1. monoclinic hafnium oxide, La replacing Hf (LaHf), charge +1, spin 1, about C1 symmetry, nucleus: La with 7 O at 2.31 to 2.42 Å, part of the defect, 2.34 Å from the atom with the most spin: r2SCAN on HSE06 geometries (remark: a lower, rearranged state exists) ∫(ρ↑ − ρ↓) dV over the atom's Voronoi cell 0.041 electrons
2. diamond cubic silicon, Fe interstitial paired with substitutional In (Fe_{i}–In_{Si}), charge 0, spin 3/2, about C2v symmetry, nucleus: In with 4 Si at 2.51 to 2.62 Å and 1 Fe at 2.74 Å, part of the defect, 2.74 Å from the atom with the most spin: r2SCAN on HSE06 geometries ∫(ρ↑ − ρ↓) dV over the atom's Voronoi cell 0.068 electrons
3. 4H-silicon carbide, Cr replacing Si (CrSi), 4H polytype, charge 0, spin 1, on the quasi-cubic site of Si, about C3v symmetry, nucleus: Si with 4 C at 1.88 to 1.89 Å, 3.07 Å from the atom with the most spin, mean of 9 alike: DD-PBE0 on HSE06 geometries ∫(ρ↑ − ρ↓) dV over the atom's Voronoi cell 0.009 electrons
4. α-quartz silica in P3221, Ir replacing Si (IrSi), charge +2, spin 1/2, about C2 symmetry, nucleus: Ir with 4 O at 1.77 to 1.80 Å, part of the defect and with the most spin: r2SCAN on HSE06 geometries ∫(ρ↑ − ρ↓) dV over the atom's Voronoi cell 0.455 electrons